{"compound": "wolframite-type ScNbO4", "space_group": "P2/c", "method": "r²SCAN", "average atomic basin volume of scandium from Bader analysis [Å^3]": 8.5, "average atomic basin volume of niobium from Bader analysis [Å^3]": 9.1, "average atomic basin volume of oxygen from Bader analysis [Å^3]": 13.1}
{"compound": "BaAu4In2", "space_group": "I4/mcm, no. 140", "method": "r²SCAN", "average atomic basin volume of barium from Bader analysis [Å^3]": 28.1, "average atomic basin volume of gold from Bader analysis [Å^3]": 23.9, "average atomic basin volume of indium from Bader analysis [Å^3]": 20.3}
{"compound": "CsPb2NpCl8", "space_group": "P-1, no. 2", "method": "r²SCAN+U", "average atomic basin volume of cesium from Bader analysis [Å^3]": 37.6, "average atomic basin volume of lead from Bader analysis [Å^3]": 26.7, "average atomic basin volume of neptunium from Bader analysis [Å^3]": 21.4, "average atomic basin volume of chlorine from Bader analysis [Å^3]": 34.9}
{"compound": "SrAu4Sb", "space_group": "F-43m", "method": "r²SCAN", "average atomic basin volume of strontium from Bader analysis [Å^3]": 17.3, "average atomic basin volume of gold from Bader analysis [Å^3]": 21.3, "average atomic basin volume of antimony from Bader analysis [Å^3]": 27.6}
{"compound": "MgNiRhGe", "space_group": "F-43m, no. 216", "method": "r²SCAN", "average atomic basin volume of magnesium from Bader analysis [Å^3]": 4.8, "average atomic basin volume of nickel from Bader analysis [Å^3]": 13.9, "average atomic basin volume of rhodium from Bader analysis [Å^3]": 19.4, "average atomic basin volume of germanium from Bader analysis [Å^3]": 15.1}
{"compound": "Ta5W4Ru", "space_group": "P4/mmm, no. 123", "method": "r²SCAN", "average atomic basin volume of tantalum from Bader analysis [Å^3]": 14.4, "average atomic basin volume of tungsten from Bader analysis [Å^3]": 18.7, "average atomic basin volume of ruthenium from Bader analysis [Å^3]": 18.9}
{"compound": "HfCrB4", "space_group": "Pbam, no. 55", "method": "r²SCAN", "average atomic basin volume of hafnium from Bader analysis [Å^3]": 11.4, "average atomic basin volume of chromium from Bader analysis [Å^3]": 8.7, "average atomic basin volume of boron from Bader analysis [Å^3]": 8.3}
{"compound": "CaTi2O4", "space_group": "Pmmn, no. 59", "method": "r²SCAN+U", "average atomic basin volume of calcium from Bader analysis [Å^3]": 12.7, "average atomic basin volume of titanium from Bader analysis [Å^3]": 8.1, "average atomic basin volume of oxygen from Bader analysis [Å^3]": 14.7}
{"compound": "Mg5Ag", "space_group": "P4/mmm", "method": "r²SCAN", "average atomic basin volume of magnesium from Bader analysis [Å^3]": 18.0, "average atomic basin volume of silver from Bader analysis [Å^3]": 36.0}
{"compound": "AuSb2As2", "space_group": "C2/m, no. 12", "method": "r²SCAN+rVV10", "average atomic basin volume of gold from Bader analysis [Å^3]": 22.7, "average atomic basin volume of antimony from Bader analysis [Å^3]": 25.5, "average atomic basin volume of arsenic from Bader analysis [Å^3]": 22.1}
{"compound": "V3Cr2Ru", "space_group": "P4/mmm, no. 123", "method": "r²SCAN", "average atomic basin volume of vanadium from Bader analysis [Å^3]": 10.7, "average atomic basin volume of chromium from Bader analysis [Å^3]": 13.6, "average atomic basin volume of ruthenium from Bader analysis [Å^3]": 17.9}
{"compound": "ScCoP", "space_group": "Pnma, no. 62", "method": "r²SCAN", "average atomic basin volume of scandium from Bader analysis [Å^3]": 10.0, "average atomic basin volume of cobalt from Bader analysis [Å^3]": 12.7, "average atomic basin volume of phosphorus from Bader analysis [Å^3]": 18.3}
{"compound": "Ni4ZnB", "space_group": "Immm, no. 71", "method": "r²SCAN", "average atomic basin volume of nickel from Bader analysis [Å^3]": 10.9, "average atomic basin volume of zinc from Bader analysis [Å^3]": 11.2, "average atomic basin volume of boron from Bader analysis [Å^3]": 6.2}
{"compound": "Ag2PbMnBr8", "space_group": "P2/m", "method": "r²SCAN+U+rVV10", "average atomic basin volume of silver from Bader analysis [Å^3]": 18.6, "average atomic basin volume of lead from Bader analysis [Å^3]": 23.1, "average atomic basin volume of manganese from Bader analysis [Å^3]": 12.0, "average atomic basin volume of bromine from Bader analysis [Å^3]": 33.7}
{"compound": "Ta5In", "space_group": "Cmmm, no. 65", "method": "r²SCAN", "average atomic basin volume of tantalum from Bader analysis [Å^3]": 18.1, "average atomic basin volume of indium from Bader analysis [Å^3]": 20.2}
{"compound": "CaMgCu2Ga2", "space_group": "P-3m1, no. 164", "method": "r²SCAN", "average atomic basin volume of calcium from Bader analysis [Å^3]": 14.9, "average atomic basin volume of magnesium from Bader analysis [Å^3]": 5.7, "average atomic basin volume of copper from Bader analysis [Å^3]": 20.6, "average atomic basin volume of gallium from Bader analysis [Å^3]": 23.6}
{"compound": "Pd6ZnAl", "space_group": "P4/mmm, no. 123", "method": "r²SCAN", "average atomic basin volume of palladium from Bader analysis [Å^3]": 16.3, "average atomic basin volume of zinc from Bader analysis [Å^3]": 11.3, "average atomic basin volume of aluminum from Bader analysis [Å^3]": 6.9}
{"compound": "La8Sn5Te", "space_group": "I-4, no. 82", "method": "r²SCAN", "average atomic basin volume of lanthanum from Bader analysis [Å^3]": 26.5, "average atomic basin volume of tin from Bader analysis [Å^3]": 43.6, "average atomic basin volume of tellurium from Bader analysis [Å^3]": 42.3}
{"compound": "K3ZnH5", "space_group": "I4/mcm, no. 140", "method": "r²SCAN", "average atomic basin volume of potassium from Bader analysis [Å^3]": 22.0, "average atomic basin volume of zinc from Bader analysis [Å^3]": 17.3, "average atomic basin volume of hydrogen from Bader analysis [Å^3]": 14.3}
{"compound": "La3Y2Au3", "space_group": "Immm, no. 71", "method": "r²SCAN", "average atomic basin volume of lanthanum from Bader analysis [Å^3]": 24.6, "average atomic basin volume of yttrium from Bader analysis [Å^3]": 25.5, "average atomic basin volume of gold from Bader analysis [Å^3]": 33.6}
{"compound": "Rb2SrI3Br", "space_group": "Immm, no. 71", "method": "r²SCAN+rVV10", "average atomic basin volume of rubidium from Bader analysis [Å^3]": 33.9, "average atomic basin volume of strontium from Bader analysis [Å^3]": 18.7, "average atomic basin volume of iodine from Bader analysis [Å^3]": 62.4, "average atomic basin volume of bromine from Bader analysis [Å^3]": 45.5}
{"compound": "K2TiF6", "space_group": "P63mc, no. 186", "method": "r²SCAN", "average atomic basin volume of potassium from Bader analysis [Å^3]": 18.7, "average atomic basin volume of titanium from Bader analysis [Å^3]": 6.4, "average atomic basin volume of fluorine from Bader analysis [Å^3]": 15.0}
{"compound": "Sr4Bi2S", "space_group": "Cmce", "method": "r²SCAN+rVV10", "average atomic basin volume of strontium from Bader analysis [Å^3]": 22.8, "average atomic basin volume of bismuth from Bader analysis [Å^3]": 69.5, "average atomic basin volume of sulfur from Bader analysis [Å^3]": 32.2}
{"compound": "Ba3TiO5", "space_group": "I4/mcm, no. 140", "method": "r²SCAN", "average atomic basin volume of barium from Bader analysis [Å^3]": 23.6, "average atomic basin volume of titanium from Bader analysis [Å^3]": 8.1, "average atomic basin volume of oxygen from Bader analysis [Å^3]": 16.0}
{"compound": "TaTc", "space_group": "Pm-3m, no. 221", "method": "r²SCAN", "average atomic basin volume of tantalum from Bader analysis [Å^3]": 13.8, "average atomic basin volume of technetium from Bader analysis [Å^3]": 18.1}
{"compound": "CdBeS2", "space_group": "Pmc21, no. 26", "method": "r²SCAN", "average atomic basin volume of cadmium from Bader analysis [Å^3]": 19.3, "average atomic basin volume of beryllium from Bader analysis [Å^3]": 2.1, "average atomic basin volume of sulfur from Bader analysis [Å^3]": 27.8}
{"compound": "K3NO4", "space_group": "Pnma", "method": "r²SCAN", "average atomic basin volume of potassium from Bader analysis [Å^3]": 19.0, "average atomic basin volume of nitrogen from Bader analysis [Å^3]": 4.1, "average atomic basin volume of oxygen from Bader analysis [Å^3]": 15.0}
{"compound": "C14H16N4O3", "space_group": "P-1, no. 2", "method": "r²SCAN+rVV10", "average atomic basin volume of carbon from Bader analysis [Å^3]": 7.8, "average atomic basin volume of hydrogen from Bader analysis [Å^3]": 6.0, "average atomic basin volume of oxygen from Bader analysis [Å^3]": 16.8, "average atomic basin volume of nitrogen from Bader analysis [Å^3]": 13.1}
{"compound": "Cu12VAs3S16", "space_group": "R3c", "method": "r²SCAN", "average atomic basin volume of copper from Bader analysis [Å^3]": 13.4, "average atomic basin volume of vanadium from Bader analysis [Å^3]": 9.2, "average atomic basin volume of arsenic from Bader analysis [Å^3]": 15.3, "average atomic basin volume of sulfur from Bader analysis [Å^3]": 22.7}
{"compound": "SrGe2", "space_group": "Pnma, no. 62", "method": "r²SCAN", "average atomic basin volume of strontium from Bader analysis [Å^3]": 20.6, "average atomic basin volume of germanium from Bader analysis [Å^3]": 30.4}
{"compound": "BaZnBiF", "space_group": "P4/nmm", "method": "r²SCAN+rVV10", "average atomic basin volume of barium from Bader analysis [Å^3]": 25.6, "average atomic basin volume of zinc from Bader analysis [Å^3]": 18.1, "average atomic basin volume of bismuth from Bader analysis [Å^3]": 39.5, "average atomic basin volume of fluorine from Bader analysis [Å^3]": 15.0}
{"compound": "Ba6RhI3Br2", "space_group": "C2/m, no. 12", "method": "r²SCAN+rVV10", "average atomic basin volume of barium from Bader analysis [Å^3]": 31.8, "average atomic basin volume of rhodium from Bader analysis [Å^3]": 49.8, "average atomic basin volume of iodine from Bader analysis [Å^3]": 53.2, "average atomic basin volume of bromine from Bader analysis [Å^3]": 40.6}